According to G₀W₀@PBEsol, VIr2 (I41/amd) has an electron lifetime at 2 eV (G0W0 on PBEsol) of 3.3 fs, a PBEsol+G₀W₀ inelastic mean free path (IMFP) of 2 eV electrons of 1.1 nm, a PBEsol+G₀W₀ inelastic mean free path (IMFP) of 5 eV electrons of 1.2 nm, a hole lifetime at 2 eV (G0W0 on PBEsol) of 7.1 fs, an inelastic mean free path λ_h for holes at 2 eV from one-shot GW with a PBEsol starting point of 1.7 nm and a λ_maj/λ_min for 2 eV electrons (G0W0/PBEsol) of 1.13.
At the anisotropic Eliashberg theory in r2SCAN level, tetrapalladium sulfide (Pd4S) (P-421c, No. 114) shows an anisotropic Migdal–Eliashberg critical temperature T_c (r²SCAN, SOC-corrected where applicable) of 0.1 K.
At the r2SCAN meta-GGA level, ThPt3B (P4mm, No. 99) shows an average volume per atom of 17 Å³/atom.
At the r2SCAN+rVV10 level, CaTi2O5 (Pbam, No. 55) shows a density of 3.83 g cm⁻³, a decomposition energy (negative if stable) of 2 meV/atom and a crystal binding energy relative to isolated atoms of 6.75 eV per atom.
According to HSE06 hybrid DFT, LuAl3C3 (P63/mmc, No. 194) has a calculated lowest direct bandgap of 2.00 eV, a density of 5.72 g cm⁻³ and a decomposition energy (negative if stable) of -89 meV/atom.
At the AMSET without the carriers' screening of phonons (r2SCAN's bands fitted to HSE06's, with spin-orbit coupling) level, potassium phosphide (K3P) (P63/mmc, No. 194) shows an electron mobility at 600 K (AMSET) of 38 cm²/Vs, an AMSET-calculated power factor (PF) at 600 K, maximised over electron concentration of 2.5 μW/(cm K²), an n-type Seebeck coefficient S (10¹⁹ cm⁻³, 600 K, AMSET) of -202 uV/K, a peak n-type ZT at 600 K with an assumed lattice thermal conductivity of 0.13, an electron drift mobility along the second-best axis at T = 600 K from AMSET of 34 cm²/Vs and a polar optical phonon scattering rate of electrons in the pure crystal at 600 K of 197.9 per ps.
According to r2SCAN meta-GGA, ordered MgTe0.25Se0.75 (P-43m, No. 215) has a net spin moment of 0.0 μB/atom.
According to r2SCAN, with a whole hole, AlTi4N3 (P63/mmc) (element: N, hole: whole) has an energy of the first inflection in the nitrogen K-edge XANES in the full core-hole (FCH) approximation of 397.8 eV, a position of the first N K-edge XANES peak (full core hole) of 398.6 eV, a X-ray absorption cross section at the first maximum of the nitrogen K edge in the full-core-hole approximation of 1.627 Mb and a N K-edge XAS energy at maximum intensity, E_max (FCH) of 398.6 eV.
At the r2SCAN meta-GGA level, a (10-1)-oriented surface of NaTaS5 (P21/c, No. 14) shows a surface energy of 0.2 J m-2.
At the r2SCAN meta-GGA level, Mn2Fe5Al (R-3m) shows an average volume per atom of 13 Å³/atom.
According to r2SCAN+rVV10, SnSb3 (R-3m, No. 166) has a net spin moment of 0.0 μB/atom.
According to r2SCAN meta-GGA, Ag2ZnSnTe4 (I-4) has a shear modulus μ of 16 GPa and a modulus of elasticity of 42 GPa.
At the r2SCAN meta-GGA level, the (31-1) surface of Sr2OsTaO6 (C2/m) shows a workfunction of 3.9 eV.
According to r2SCAN+U, CuMgV2O7 (Cc) has an average volume per atom of 13 Å³/atom.
At the r2SCAN+rVV10 level, a (110)-oriented surface of C8N2F4 (C2, No. 5) shows a surface energy of 0.2 J m-2.
At the r2SCAN+rVV10 level, Cd3BeS4 (Pmn21, No. 31) shows a net spin moment of 0.0 μB/atom.
According to Boltzmann equation in the hybrid HSE06, MnBO3 (C2/c) (temperature: 300) has a mode-averaged relative phonon linewidth ⟨Γ/ω⟩ (HSE06 + BTE, 300 K) of 1.05 % and a coherence (tunnelling) conductivity normalised to total κ_L at 300 K (HSE06 + BTE) of 2.03 %.
According to r2SCAN+rVV10, InSnBi (I41md) has a hyperbolic bandwidth of 0.00 eV, a chroma of 2, a perceptual lightness L* of 73.4, a color coordinate a* of 2, a CIELAB b* of -2 and a smallest principal value of ħω_p of 1.70 eV.
According to r2SCAN, from the Fermi surface, Ta4CN (P-3m1) has an average plasma frequency of 5.49 eV.
At the ensemble Monte Carlo (on r2SCAN's valleys corrected by HSE06) level, ZnCo2S4 (Fd-3m, No. 227) shows a (v_peak − v_d(2E_peak))/v_peak for electrons of 6 %, a maximum electron drift velocity of 0.52 10⁷ cm/s, a field strength at which the electron drift velocity rises to 90% of its maximum of 64 kV/cm, a Monte Carlo electron mobility along the field of 170 cm²/Vs, an average electron energy at 100 kV/cm of 0.123 eV and a transient electron drift velocity averaged over the initial 50 nm at 100 kV/cm of 0.548 10⁷ cm/s.
At the r2SCAN meta-GGA level, a (103)-oriented surface of SrPd2As2 (I4/mmm, No. 139) shows a surface energy of 0.6 J m-2.
At the r2SCAN+rVV10 level, Bi2Te (P-3m1) (remark: only rough, in a semimetal) shows a median-to-maximum ratio of the plasma frequencies along the three principal axes of 1.
At the Boltzmann equation in r2SCAN, with C's mass set to 28.1 level, Mg2C (Fm-3m) (temperature: 300, mass of: C, mass: 28.1) shows a κ_l,avg (300 K, BTE, r2SCAN, mass of one element modified) of 16.37 W/m-K, a largest principal value of the r2SCAN BTE lattice thermal conductivity tensor at 300 K with the mass of one element artificially altered of 16.37 W/m-K, a lattice thermal conductivity along the least conductive direction at 300 K (BTE, r2SCAN, one element's atomic mass modified) of 16.37 W/m-K, a ratio of κ_ph along the most conductive direction to that along the least conductive at 300 K with one element assigned a different mass (Boltzmann transport, r²SCAN meta-GGA) of 1.00, a mean phonon thermal conductivity of the isotopically pure crystal at 300 K from the Boltzmann transport equation in r2SCAN, with the mass of one element altered of 16.73 W/m-K and a mean relative phonon linewidth at 300 K (BTE, r2SCAN, one element's mass changed) of 3.23 %.
According to G₀W₀@r2SCAN, CaAg2Al (Pnma) has a G0W0 electron lifetime at 2 eV of 6.7 fs, a single-shot GW inelastic MFP of excited electrons at 2 eV of 2.6 nm, a single-shot GW inelastic MFP of excited electrons at 5 eV of 0.4 nm, a G0W0 quasiparticle lifetime of holes 2 eV below the Fermi level of 4.3 fs and a G0W0 hole inelastic mean free path at 2 eV of 2.9 nm.
According to r2SCAN meta-GGA, AgCuZnSiSe4 (I-4, No. 82) has a net spin moment of 0.0 μB/atom.
According to r2SCAN+U, SrV3O8 (C2/c) has an average volume per atom of 14 Å³/atom.
At the r2SCAN meta-GGA level, PrCu2Sn2 (P4/nmm, No. 129) shows an average volume per atom of 21 Å³/atom.
According to r2SCAN meta-GGA, Dy2ZrS5 (Pnma, No. 62) has an aa component of the lattice thermal conductivity tensor at 300 K (BTE with r2SCAN force constants) of 2.26 W/m-K, a κ_L along b at 300 K (r2SCAN, phonon BTE) of 3.21 W/m-K, a κ_L,c(300 K) from DFT (r2SCAN) + phonon BTE of 2.91 W/m-K, a phonon MFP at 50% of cumulative κ_L at 300 K from the Boltzmann transport equation with r2SCAN of 44.3 nm, a directionally averaged lattice thermal conductivity κ_l at 300 K for a monoisotopic composition (Peierls–Boltzmann equation, r2SCAN) of 2.81 W/m-K and a four-phonon contribution to the total scattering rate of heat-carrying phonons at 300 K (BTE, r2SCAN) of 3.4 %.
At the r2SCAN meta-GGA level, MnAu2GeS4 (I-4) shows an average volume per atom of 22 Å³/atom.
According to r2SCAN meta-GGA, B2 ScZn (Pm-3m) has a bulk elastic modulus of 83 GPa.
At the r2SCAN meta-GGA level, BeAl2SiN4 (I-42m, No. 121) shows a net spin moment of 0.0 μB/atom.
At the HSEsol, of the electrons alone, at long wavelengths level, stannite silver zinc tin sulfide shows a birefringence magnitude of 0.069 and an optical refractive index of 2.489.